{"compound": "ordered ZnSnSb₁.₅As₀.₅", "space_group": "C2", "method": "r2SCAN+rVV10", "NN Zn–As separation [Å]": 2.46, "NN Zn–Sb separation [Å]": 2.62, "NN Sn–As separation [Å]": 2.65}
{"compound": "La₅Au₂Si₂", "space_group": "Cmce", "method": "r2SCAN meta-GGA", "spectral reflectance R(λ) at 450 nm [%]": 44, "spectral reflectance R(λ) at 550 nm [%]": 48, "spectral reflectance R(λ) at 633 nm [%]": 54, "spectral reflectance R(λ) at 650 nm [%]": 55}
{"compound": "Zr₂Au₃", "space_group": "I4/mmm", "method": "r2SCAN meta-GGA", "N(E_F) including spin-orbit coupling [per eV per atom]": 0.63}
{"compound": "Sr₂MgOsO₆", "space_group": "I4/m", "method": "r2SCAN meta-GGA", "Curie transition temperature [K]": 189, "mean-field ordering temperature [K]": 273, "paramagnetic Curie temperature θ_p [K]": 273, "magnon bandwidth [meV]": 123}
{"compound": "La₅Ru₂Sb", "space_group": "I4/mcm", "method": "r2SCAN meta-GGA", "ρλ product along the least favorable axis [×10⁻¹⁶ Ω m²]": 29.6}
{"compound": "MoPt4Cu", "space_group": "C2/m", "method": "r2SCAN meta-GGA", "volume-normalised absorption cross-section of a small spherical particle in water over 400–700 nm [μm²/μm³]": 9.2, "volume-normalised absorption cross-section of a small spherical particle in water over 700–1350 nm [μm²/μm³]": 2.7}
{"compound": "Pt₂Zn₃In₂", "space_group": "P6₃/mmc", "method": "r2SCAN meta-GGA", "volume-normalised absorption cross-section of a small spherical particle in water over 400–700 nm [μm²/μm³]": 27, "volume-normalised absorption cross-section of a small spherical particle in water over 700–1350 nm [μm²/μm³]": 2.6}
{"compound": "Mg₈Al₃", "space_group": "P1̄", "method": "r2SCAN meta-GGA", "Al 3p orbital occupancy per atom": 3.8, "mean energy of the filled aluminum 3p states measured from the Fermi level [eV]": -2.45}